{"formula": "PF3(a) → PF2(a) + F(a) on the Rh(211) facet", "xc": "harmonic transition-state theory on r²SCAN+rVV10//rev-vdW-DF2", "remark": "the same calculation in rev-vdW-DF2 missed its lab check on barriers; the slab's lower magnetic state isn't used", "log10 of the forward rate constant in s⁻¹ (200 °C)": 6.6, "log10 of the forward rate constant in s⁻¹ (300 °C)": 7.7, "log10 of the forward rate constant in s⁻¹ (400 °C)": 8.4, "log10 of the backward rate constant in s⁻¹ (300 °C, per site at unit coverages)": 5.9, "log10 of the reaction probability per collision from the gas (300 °C)": 0.0}
{"formula": "decomposition of surface-bound Co(PF3)4 to surface-bound Co(PF3)3 and PF3 on silicon-terminated CoSi2(111)", "xc": "harmonic transition-state theory on rev-vdW-DF2", "remark": "this method missed its lab check on barriers; the surface itself rearranges; the saddle is mainly another motion than the bond's breaking", "log10 of the forward rate constant in s⁻¹ (200 °C)": 7.3, "log10 of the forward rate constant in s⁻¹ (300 °C)": 8.2, "log10 of the forward rate constant in s⁻¹ (400 °C)": 8.8}
{"formula": "*RuOF → *RuO + *F on Ru(0001) predosed with zinc to 13.8 atoms nm⁻²", "case": "1.02 nm² surface supercell", "xc": "harmonic transition-state theory on optB88-vdW//rev-vdW-DF2", "remark": "the same calculation in rev-vdW-DF2 missed its lab check on clean surfaces' barriers", "log10 of the forward rate constant in s⁻¹ (200 °C)": 11.2, "log10 of the forward rate constant in s⁻¹ (300 °C)": 11.5, "log10 of the forward rate constant in s⁻¹ (400 °C)": 11.7}
{"formula": "elementary step AlClF* → AlF* + Cl* at the Al/Co-terminated (110) surface of CoAl", "xc": "harmonic transition-state theory on rev-vdW-DF2", "remark": "this method missed its lab check on barriers", "log10 of the forward rate constant in s⁻¹ (200 °C)": 10.6, "log10 of the forward rate constant in s⁻¹ (300 °C)": 10.9, "log10 of the forward rate constant in s⁻¹ (400 °C)": 11.1, "log10 of the backward rate constant in s⁻¹ (300 °C, per site at unit coverages)": 8.6}
{"formula": "surface reaction CH3NH2(a) → CH3NH(a) + H(a) on the Si termination of TiSi(210) (unit cell axes b < c < a)", "xc": "harmonic transition-state theory on rev-vdW-DF2", "remark": "this method missed its lab check on barriers", "log10 of the forward rate constant in s⁻¹ (200 °C)": 2.3, "log10 of the forward rate constant in s⁻¹ (300 °C)": 4.1, "log10 of the forward rate constant in s⁻¹ (400 °C)": 5.4, "log10 of the backward rate constant in s⁻¹ (300 °C, per site at unit coverages)": 5.7, "log10 of the reaction probability per collision from the gas (300 °C)": -1.0}
{"formula": "reaction Al(CH3)3* → Al(CH3)2* + CH3* on Al-terminated θ-CuAl2(001) precovered with 1.6 hfac per nm²", "case": "1.83 nm² cell, hfac: hexafluoroacetylacetonate", "xc": "harmonic transition-state theory on RPBE//rev-vdW-DF2", "remark": "the surface itself rearranges; the barrier may be far too high, as the path may not begin at the reactant's lowest pose; the layer rearranges into a higher form than its reference, and a lower one may exist; may be too fast, as any rise to the separated fragments isn't counted", "log10 of the forward rate constant in s⁻¹ (200 °C)": 4.1, "log10 of the forward rate constant in s⁻¹ (300 °C)": 5.3, "log10 of the forward rate constant in s⁻¹ (400 °C)": 6.2}
{"formula": "the reaction Ru(acac)* → Ru(CH3C(O)CC(CH3)O)* + H* on Ru/Si-terminated CsCl-type RuSi(110)", "case": "acac: acetylacetonate", "xc": "harmonic transition-state theory on RPBE//rev-vdW-DF2", "remark": "the barrier may be too low, as DFT didn't follow the whole path", "log10 of the forward rate constant in s⁻¹ (200 °C)": -3.6, "log10 of the forward rate constant in s⁻¹ (300 °C)": -0.9, "log10 of the forward rate constant in s⁻¹ (400 °C)": 1.1, "log10 of the backward rate constant in s⁻¹ (300 °C, per site at unit coverages)": 5.9}
{"formula": "SiBr3CH3* dissociation into SiBr2CH3* and Br* on the Si-terminated C49-TiSi2(021) surface (a < c < b)", "xc": "harmonic transition-state theory on r²SCAN+rVV10//rev-vdW-DF2", "remark": "the same calculation in rev-vdW-DF2 missed its lab check on barriers", "log10 of the forward rate constant in s⁻¹ (200 °C)": 6.3, "log10 of the forward rate constant in s⁻¹ (300 °C)": 7.4, "log10 of the forward rate constant in s⁻¹ (400 °C)": 8.2, "log10 of the backward rate constant in s⁻¹ (300 °C, per site at unit coverages)": -4.6, "log10 of the reaction probability per collision from the gas (300 °C)": -5.9}